First-principles data

| Formula | Space group | System | Theory | Result |
|---|---|---|---|---|
| HfN | P6_3/mmc | Cl incorporated on the N sublattice, substitution level 1/16 | r2SCAN | length of lattice vector a 3.192 Å; lattice constant c 10.86 Å; average distance from the dopant site to its 6 nearest neighbors 2.489 Å; volume change per atom 3.046 % |
| AgAlSnTe4 | I-4 | - | r2SCAN | length of lattice vector a 6.329 Å; lattice constant c 11.88 Å |